{"formula": "AlGa6P2As5", "sg": "No. 8", "case": "Ge substitutional on Ga (site 6 of 6), substituted fraction x = 1/12", "xc": "hybrid DFT (HSE06)", "remark": "doubtful", "energy of substitution [eV]": 1.86}
{"formula": "beta-magnesium molybdate", "sg": "No. 12", "case": "Sn substitutional on Mo (site 2 of 2), substituted fraction x = 1/4", "xc": "LDA+U", "net spin magnetization integrated over the cell [Bohr magnetons]": 2, "maximum site-projected spin moment [Bohr magnetons]": 0.624}